With r²SCAN, we obtain for a neutral C_i center in Ti6PtIn (space group Pm-3) (calculated in a cell of 32 atoms) an electronic density of states near the Fermi level (within about 0.4 eV) of 1.022 states/eV per atom.
With GGA-PBEsol, we obtain for a neutral V_N center (site 3 of 3) in Nb4WCr3N4 (space group Amm2) (calculated in a cell of 24 atoms) an electronic density of states near the Fermi level (within about 0.4 eV) of 0.447 states/eV per atom.
Calculations on Mo2NiAl5 (space group P4/mmm) with r²SCAN yield an electronic density of states near the Fermi level (within about 0.4 eV) of 0.635 states/eV per atom.
Calculations on La4Pt6ZnHgSn8 (space group I-42m) with GGA-PBEsol yield an electronic density of states near the Fermi level (within about 0.4 eV) of 0.402 states/eV per atom.
Calculations on Mn5Si3-type Zr5Si3 (space group P63/mcm) with GGA-PBEsol yield an electronic density of states near the Fermi level (within about 0.4 eV) of 0.523 states/eV per atom.
With HISS, we obtain for TiNi9Sb2 (space group P4/mmm) an electronic density of states near the Fermi level (within about 0.4 eV) of 0.384 states/eV per atom.
Calculations on Zn substituting for Co (site 1 of 2) in MnFe4Co2 (space group R3m) (25% Zn) with r2SCAN+rVV10 yield an electronic density of states near the Fermi level (within about 0.4 eV) of 0.747 states/eV per atom, a spin polarization P close to the Fermi level of -59.01 %, a total spin moment per cell of 34.91 μ_B and a largest atomic spin magnetic moment of 3.502 μ_B.
With mBEEF, we obtain for a P_C center in Ti3AlC2 MAX phase (1 of 16 replaced) an electronic density of states near the Fermi level (within about 0.4 eV) of 0.312 states/eV per atom.
Experiment gives V2O3 (R-3c) an ordered moment of 1.2 μB (for V). Calculations on corundum-type V2O3 (space group R-3c) with GGA-PBEsol yield an electronic density of states near the Fermi level (within about 0.4 eV) of 0.518 states/eV per atom, a spin polarization P close to the Fermi level of 23.12 % and a largest atomic spin magnetic moment of 1.018 μ_B.
With TM, we obtain for a Sn_Al center in CoNiCuAl (space group F-43m) (1 of 8 replaced) an electronic density of states near the Fermi level (within about 0.4 eV) of 0.827 states/eV per atom.
Calculations on a neutral v_Si center in Nb2VSi2 (space group P4/mbm) (calculated in a cell of 30 atoms) with HSE12s yield an electronic density of states near the Fermi level (within about 0.4 eV) of 0.423 states/eV per atom.
With HISS, we obtain for Sc2RhGa8 (space group Cmmm) an electronic density of states near the Fermi level (within about 0.4 eV) of 0.252 states/eV per atom.
Calculations on a neutral Ir_Hf center in ScHfIrRh (space group F-43m) (calculated in a cell of 32 atoms) with GGA-PBEsol yield an electronic density of states near the Fermi level (within about 0.4 eV) of 0.585 states/eV per atom.
With MS2, we obtain for IrRh6Zn (space group P4/mmm) an electronic density of states near the Fermi level (within about 0.4 eV) of 0.917 states/eV per atom.
Calculations on a neutral Li_i center in Li2ReO3 (space group R-3c) (calculated in a cell of 48 atoms) with r²SCAN (remark: doubtful) yield an electronic density of states near the Fermi level (within about 0.4 eV) of 0.137 states/eV per atom, a spin polarization P close to the Fermi level of -60.13 %, a total spin moment per cell of 17 μ_B and a largest atomic spin magnetic moment of 1.680 μ_B.
Calculations on a neutral Mg_Rh center in Mg3Rh2NiIn3 (space group P-62m) (calculated in a cell of 27 atoms) with r²SCAN yield an electronic density of states near the Fermi level (within about 0.4 eV) of 0.437 states/eV per atom.
With r²SCAN, we obtain for a Li_Si center in Nb3Si2 (space group P4/mbm) (doped with 4.17% lithium) an electronic density of states near the Fermi level (within about 0.4 eV) of 0.483 states/eV per atom.
Calculations on a Te_P center (site 1 of 3) in Ca2Ir3RhP4 (space group C222) (1 of 12 replaced) with r2SCAN+SOC yield an electronic density of states near the Fermi level (within about 0.4 eV) of 0.431 states/eV per atom.
Calculations on Sc5GeS5 (space group C2/m) with HISS yield an electronic density of states near the Fermi level (within about 0.4 eV) of 0.175 states/eV per atom.
With mBEEF, we obtain for a neutral Al vacancy in MgHfAl2 (space group P4/mmm) (32-atom cell) an electronic density of states near the Fermi level (within about 0.4 eV) of 0.327 states/eV per atom.
Calculations on Hf3TiN4 (space group P4/mmm) with GGA-PBEsol yield an electronic density of states near the Fermi level (within about 0.4 eV) of 0.354 states/eV per atom.
Calculations on V substituting for Ti (site 4 of 4) in HfTi7N8 (space group C2/m) (1 in 21) with HSEsol (remark: doubtful: the cells may differ in a second way, such as a distortion that only some of them made, so their differences needn't come from the stated change) yield an electronic density of states near the Fermi level (within about 0.4 eV) of 0.303 states/eV per atom.
Calculations on an Al_Ge center in CaPtGe (space group P21/c) (doped with 25% aluminum) with r2SCAN+SOC yield an electronic density of states near the Fermi level (within about 0.4 eV) of 0.307 states/eV per atom.
Calculations on Ta4WMo3 (space group Pmmm) with DFT-LDA yield an electronic density of states near the Fermi level (within about 0.4 eV) of 0.772 states/eV per atom.
With GGA-PBEsol, we obtain for Mg4RhAu2Ag (space group R-3m) an electronic density of states near the Fermi level (within about 0.4 eV) of 0.329 states/eV per atom.
With r2SCAN+D3(BJ)+SOC, we obtain for Nb3WV2C6 (space group Pm) an electronic density of states near the Fermi level (within about 0.4 eV) of 0.426 states/eV per atom.
With r2SCAN+SOC, we obtain for a neutral V_H center (9-fold site) in BaTiH4 (space group R-3m) (calculated in a cell of 42 atoms) (remark: doubtful: the cells may differ in a second way, such as a distortion that only some of them made, so their differences needn't come from the stated change) an electronic density of states near the Fermi level (within about 0.4 eV) of 0.308 states/eV per atom.
Calculations on a Si_As center in UAs (space group Pm-3m) (1 of 16 replaced) with DFT-LDA yield an electronic density of states near the Fermi level (within about 0.4 eV) of 2.544 states/eV per atom, a spin polarization P close to the Fermi level of 65.50 %, a total spin moment per cell of 36.46 μ_B and a largest atomic spin magnetic moment of 1.904 μ_B.
Calculations on a neutral V_Y center in CaYPd6 (space group P4/mmm) (calculated in a cell of 32 atoms) with r2SCAN+SOC yield an electronic density of states near the Fermi level (within about 0.4 eV) of 0.737 states/eV per atom.
Calculations on Mg2Pt3Si (space group R-3m) with GGA-PBEsol (remark: doubtful: the average over energy may be far from the value at the Fermi level itself, and can even change the other way) yield an electronic density of states near the Fermi level (within about 0.4 eV) of 0.262 states/eV per atom.
Calculations on ZrCuGeAs (space group P4/nmm) with r²SCAN yield an electronic density of states near the Fermi level (within about 0.4 eV) of 0.158 states/eV per atom.
Calculations on LaAg5Zn7 (space group C2) with HSE yield an electronic density of states near the Fermi level (within about 0.4 eV) of 0.391 states/eV per atom.